PBEsol gives L12-ordered CuPt3 (+2.4% shear strain between [110] and [001]) a density of states within about 0.2 eV of the Fermi level of 0.807 states/eV per atom, an energy relative to the unstrained cell of 3.210 meV/atom and a shear stress of 2.974 GPa.